According to TASK, an As dangling bond (backed by two Ga and one Al) with S in place of the As near the interface of Al2O3 on As-terminated GaAs(001) (1.0 Å into the GaAs from interface 2, the lower As-terminated (001) face of GaAs against Al2O3) (remark: one site in one model; one charge is only metastable; the carrier is trapped on other atoms nearby; the same calculation in HSE06 missed its lab check) has an E(+2/+1) − EV, with EV of GaAs of -0.41 eV and an E(+1/0) − EV, with EV of GaAs of -0.07 eV.